DFT results

formula, system, method, remark, result
*Ta(C2H5)Cl4 → *Ta(C2H4)Cl4 + *H on Al3Ta(110) (Al-terminated), -, r2SCAN+rVV10//rev-vdW-DF2, "the same calculation in rev-vdW-DF2 missed its lab check; the barrier may be too low, as DFT didn't follow the whole path", activation barrier from the adsorbed reactant 0.81 eV
decomposition of surface-bound H2 to 2 surface-bound hydrogen atoms on Rh(111) already carrying 9.9 O per nm², surface cell area 1.01 nm², rev-vdW-DF2, "this method missed its lab check on clean surfaces' barriers; the layer rearranges into a higher form than its reference, and a lower one may exist; the search may have missed a lower arrangement of the layer; getting through the layer probably has a higher barrier", activation barrier from the adsorbed reactant 0.43 eV; reverse activation barrier from the separately adsorbed products 0.46 eV; energy of the transition state relative to the gas-phase reactant 0.36 eV
CH3N(CH2)CH3(ads) → CH3N(CH)CH3(ads) + H(ads) on RhAl(110) with mixed Al/Rh termination, -, RPBE//rev-vdW-DF2, -, activation barrier from the adsorbed reactant 0.74 eV
CH3C(CH)CHC(CH2)CH3(a) → CH3C(CH)CHC(CH)CH3(a) + H(a) on the Ru(10-15) facet, -, rev-vdW-DF2, this method missed its lab check, activation barrier from the adsorbed reactant 0.34 eV
*CH2 → *CH + *H on CoSi2(111) (Si-terminated), -, r2SCAN+rVV10//rev-vdW-DF2, the same calculation in rev-vdW-DF2 missed its lab check, activation barrier from the adsorbed reactant 1.81 eV
the reaction CCN* → C2* + N* on Al/Co-terminated CoAl(110), -, r2SCAN+rVV10//rev-vdW-DF2, the same calculation in rev-vdW-DF2 missed its lab check; the slab's lower magnetic state isn't used, activation barrier from the adsorbed reactant 1.46 eV
the reaction CHCC* → CH* + C2* on Si-terminated NbSi2(10-12), -, optB88-vdW//rev-vdW-DF2, the same calculation in rev-vdW-DF2 missed its lab check; the surface itself rearranges, activation barrier from the adsorbed reactant 1.39 eV
reaction AlH(Cp)* → AlH* + (Cp)* on Al-terminated Al3Ti(110), -, RPBE//rev-vdW-DF2, the saddle has no imaginary mode on a rigid slab, activation barrier from the adsorbed reactant 0.62 eV
CHCHCCCH(ads) → CHCHCCC(ads) + H(ads) on NiSi(111) with mixed Ni/Si termination, -, optB88-vdW//rev-vdW-DF2, the same calculation in rev-vdW-DF2 missed its lab check, activation barrier from the adsorbed reactant 2.00 eV
the reaction CHCHCHCHCHO* → CHCHCHCCHO* + H* on Cu(111), -, rev-vdW-DF2, this method missed its lab check, activation barrier from the adsorbed reactant 1.12 eV
the reaction Ni(CH3CH(CH3)NCHCNCH(CH3)CH3)(iPr-dad)* → Ni(iPr-dad)* + CH3CH(CH3)NCHCNCH(CH3)CH3* on Si-terminated NiSi2(111), "iPr-dad: 1,4-diisopropyl-1,4-diazabutadiene", optB88-vdW//rev-vdW-DF2, the same calculation in rev-vdW-DF2 missed its lab check, activation barrier from the adsorbed reactant 0.97 eV
reaction C2H2* → 2 CH* on Si-terminated tetragonal MoSi2(112) precovered with 7.3 Si per nm², surface cell area 1.24 nm², r2SCAN+rVV10//rev-vdW-DF2, "the same calculation in rev-vdW-DF2 missed its lab check on clean surfaces' barriers; the surface itself rearranges; the layer rearranges into a lower form than its reference; the barrier may be too high, as the path starts above the reactants' lowest state; counts from the reactant's rearranged layer; the top may be too high, as its layer is in a higher form than the reactant's; the search may have missed a lower arrangement of the layer", activation barrier from the adsorbed reactant 2.02 eV
H loss from adsorbed Mo(NH)I to give MoNI* and H* on β-Mo2N(001) with Mo/N termination, -, optB88-vdW//rev-vdW-DF2, the same calculation in rev-vdW-DF2 missed its lab check; the program warned about an electronic state, activation barrier from the adsorbed reactant 1.09 eV
"SiH3OCH(CH3)2* → CH3CH(CH3)O* + SiH3* on TiSi2(021) (C49, Si-term., a < c < b)", -, r2SCAN+rVV10//rev-vdW-DF2, the same calculation in rev-vdW-DF2 missed its lab check; DFT didn't follow the whole path, activation barrier from the adsorbed reactant 0.71 eV; energy of the transition state relative to the gas-phase reactant 0.09 eV
reaction Al(EtCp)* → Al* + (EtCp)* on Al/Ni-terminated NiAl(110), -, rev-vdW-DF2, this method missed its lab check, activation barrier from the adsorbed reactant 1.77 eV; energy of the transition state relative to the gas-phase reactant -0.78 eV
C–B bond scission in BC* to give C* and B* on Ir(111), -, rev-vdW-DF2, this method missed its lab check, activation barrier from the adsorbed reactant 0.94 eV